Simulation summary

transition-state theory on optB88-vdW//r²SCAN+rVV10 run on non-crystalline SiO2 with 4.1 surface OH groups per square nanometer, HfCl4 adsorbed on a full inhibitor layer of (tert-butyl)(dimethylamino)dimethylsilane (bound by SiMe2(tBu)(NMe2) + H* → SiC6H15* + C2H7N; 2.1 per nm²), 1.45 nm² surface unit cell (remark: not checked against measurements; one patch of a glass that a learned potential made; the slab has a lower form; with estimated vibrations) finished: Arrhenius desorption activation energy of the intact molecule at 250 °C = 0.88 eV, log10 k_des (k_des in s⁻¹) for desorption of the intact molecule at 150 °C = 7.3, log10 k_des (k_des in s⁻¹) for desorption of the intact molecule at 250 °C = 9.3, log10 k_des (k_des in s⁻¹) for desorption of the intact molecule at 350 °C = 10.6
transition-state theory on optB88-vdW//r²SCAN+rVV10 run on clean ruthenium (0001) surface, bis(ethylcyclopentadienyl)ruthenium adsorbed on a full inhibitor layer of 1,3-diisopropylimidazol-2-ylidene (bound by IiPr → C9H15N2* + ½ H2; 1.9 per nm²), less one molecule per cell,, 1.57 nm² surface unit cell (remark: not checked against measurements; with estimated vibrations) finished: Arrhenius desorption activation energy of the intact molecule at 250 °C = 1.06 eV, log10 k_des (k_des in s⁻¹) for desorption of the intact molecule at 150 °C = 5.9, log10 k_des (k_des in s⁻¹) for desorption of the intact molecule at 250 °C = 8.3, log10 k_des (k_des in s⁻¹) for desorption of the intact molecule at 350 °C = 9.9
transition-state theory on r²SCAN+rVV10 run on clean a-HfO2 surface, (cyclopentadienyl)tris(dimethylamido)hafnium adsorbed, 1.19 nm² surface unit cell (remark: crowded by its periodic images; one patch of a glass that a learned potential made) finished: Arrhenius desorption activation energy of the intact molecule at 250 °C = 2.99 eV, log₁₀ of the Arrhenius prefactor for desorption of the intact molecule, in s⁻¹, at 250 °C = 23.8, log10 k_des (k_des in s⁻¹) for desorption of the intact molecule at 150 °C = -11.9, log10 k_des (k_des in s⁻¹) for desorption of the intact molecule at 250 °C = -5.1, log10 k_des (k_des in s⁻¹) for desorption of the intact molecule at 350 °C = -0.4, log10 k_des (k_des in s⁻¹) for desorption of the intact molecule at 450 °C = 2.9
transition-state theory on r²SCAN+rVV10 run on clean tungsten (110) surface, H2O adsorbed on a full inhibitor layer of aniline (bound by aniline → C6H6N* + ½ H2; 2.7 per nm²), 1.48 nm² surface unit cell (remark: this method missed its lab check on layers' densities and losses) finished: Arrhenius desorption activation energy of the intact molecule at 250 °C = 0.32 eV, log₁₀ of the Arrhenius prefactor for desorption of the intact molecule, in s⁻¹, at 250 °C = 15.2, log10 k_des (k_des in s⁻¹) for desorption of the intact molecule at 150 °C = 11.4, log10 k_des (k_des in s⁻¹) for desorption of the intact molecule at 250 °C = 12.1, log10 k_des (k_des in s⁻¹) for desorption of the intact molecule at 350 °C = 12.6, log10 k_des (k_des in s⁻¹) for desorption of the intact molecule at 450 °C = 12.9
transition-state theory on optB88-vdW//r²SCAN+rVV10 run on bare TiN(100) slab, MoCl5 adsorbed on a full inhibitor layer of phenol (bound by phenol → C6H5O* + ½ H2; 5.6 per nm²), 1.78 nm² surface unit cell (remark: not checked against measurements; its electronic state is in doubt; the adsorbed precursor is ionized, so this holds only at about one per cell; with estimated vibrations) finished: Arrhenius desorption activation energy of the intact molecule at 400 °C = 1.14 eV, log10 k_des (k_des in s⁻¹) for desorption of the intact molecule at 250 °C = 5.8, log10 k_des (k_des in s⁻¹) for desorption of the intact molecule at 400 °C = 8.3, log10 k_des (k_des in s⁻¹) for desorption of the intact molecule at 550 °C = 9.9